r2SCAN meta-GGA run on Ru [P6₃/mmc], Ti on one Ru site paired with Cl displaced from the center of a second, vacant Ru site, supercell of 96 sites, pair distance 3.50 Å, ideal sites 3.79 Å apart, 2 shared host neighbours, Cl with 3 neighbouring Ru finished: shortest chlorine-ruthenium distance = 2.29 Å, distance of the chlorine atom from its nominal lattice position = 0.55 Å